Calculated properties

With RPBE, we obtain for Cl solute atom at the [001] symmetric tilt Σ5 (210) grain boundary in face-centred cubic Cu (solute coverage of one atom per 0.86 nm²) (remark: only its sign in r2SCAN was checked against measurements) a Rice-Wang change in work of separation per solute atom, solute left in its as-cleaved position (negative if embrittling) of -2.68 eV.
Calculations on Cu-doped Σ5 (210)[001] symmetric tilt grain boundary of bcc Mo (solute coverage of one atom per 0.89 nm²) with RPBE (remark: only its sign in r2SCAN was checked against measurements) yield a Rice-Wang ΔW_sep per solute, most favorable free-surface site on either side of the fracture (< 0 embrittling) of -0.82 eV.
Calculations on S substituting for Si at the coincidence interface of tetragonal MoSi2(110) with Si-terminated 3C-SiC(111) (solute coverage 1 atom per 0.71 nm², 4:9 coincidence cell, 0.1° rotation, SiC strained -2% and -2.3%) with RPBE (remark: the same calculation in r2SCAN missed its lab check; an idealized interface, with no sites tried inside the SiC; includes a transfer of charge that parted faces wouldn't have) yield a free-surface minus interface segregation energy per solute atom (Rice-Wang, negative = embrittling), with the solute on the SiC fracture surface of -1.50 eV.
With RPBE, we obtain for substitutional S on Al sites at the IrAl(110)/TaN(0001) interface (WC-type TaN, Ta-terminated) (solute coverage 1 atom per 1.14 nm², 9:16 coincidence cell, 5.9° rotation, TaN strained -0.4% and -4.2%) (remark: the same calculation in r2SCAN missed its lab check; an idealized interface, with no sites tried inside the TaN; the conductor would break within itself first) a free-surface minus interface segregation energy per solute atom (Rice-Wang, negative = embrittling), with the solute on the IrAl fracture surface of -1.11 eV.